Calculated properties

Crystal	Space group	Case	Method	Remark	Quadrupolar coupling constant χ of oxygen-17 [MHz]
rutile TiO2	P42/mnm	nearest-neighbor Al_{Ti}–F_{O} pair, charge +1, spin 1/2, about C1 symmetry, nucleus: O with 2 Ti at 1.90 to 1.99 Å and 1 Al at 1.92 Å, 2.67 Å from the atom with the most spin	PBEsol on HSE06 geometries	the sign means little, as η is near 1	1.16